First-principles data

Formula	Symmetry	Method	Effective mass of electrons [m_0]
Mg3Sn3Zn2O8	P4mm, #99	LDA	0.33
In6TeS5	Cm, #8	PBEsol+D3(BJ)	0.11
Cu2ScInS3Te	P1, #1	HISS	0.37
Sr2Cu3AgTe4	C222, #21	revTPSS	0.24